Calculated properties

ordered LaIn1.5Al0.5 [Fmmm, orthorhombic] by DFT (PBEsol) → density of electronic states g(E) within roughly 0.4 eV on either side of the Fermi level 0.594 states/eV per atom
BaTiBi3 [P63/mmc, hexagonal], Ba-site Rb (Rb(Ba)), 1 in 6 by DFT (PBEsol) → density of electronic states g(E) within roughly 0.4 eV on either side of the Fermi level 0.653 states/eV per atom
Zr5Sn3N [P63/mcm, hexagonal], neutral Zr vacancy (V(Zr)) (17-fold site), 36-atom cell by hybrid DFT (HSE06) → density of electronic states g(E) within roughly 0.4 eV on either side of the Fermi level 0.442 states/eV per atom
Pd3Te8 [R-3], Pt substituting for Pd, 1 in 9 by OFR2 → density of electronic states g(E) within roughly 0.4 eV on either side of the Fermi level 0.534 states/eV per atom